[r²SCAN] VFeRu3 (P-1): density of electronic states at εF = 0.81 per eV per atom
[r²SCAN] ScMnFe4 (F-43m, No. 216): density of electronic states at εF = 1.28 per eV per atom
[r²SCAN+rVV10] InTe2 (Cmcm): density of electronic states at εF = 0.25 per eV per atom
[r²SCAN] ZrVSi (P4/nmm, No. 129): density of electronic states at εF = 0.43 per eV per atom
[r²SCAN+rVV10] BiMoS (C2/m, No. 12): density of electronic states at εF = 0.25 per eV per atom
[r²SCAN+rVV10] CoN2Se2 (C2/m, No. 12): density of electronic states at εF = 0.40 per eV per atom
[r²SCAN] Ti3CuGa2 (P4/mmm, No. 123): density of electronic states at εF = 0.49 per eV per atom
[r²SCAN] Ba2Ru3O10 (C2/m, No. 12): density of electronic states at εF = 0.32 per eV per atom